Calculated properties

BaF12Sn2Sr (R-3m) was studied in PBEsol (remark: doubtful: the cell and its end members may not have kept one structure), where its energy relative to the composition-weighted average of BaSnF6 and SrSnF6 in their R-3m forms equals -0.184 meV/atom.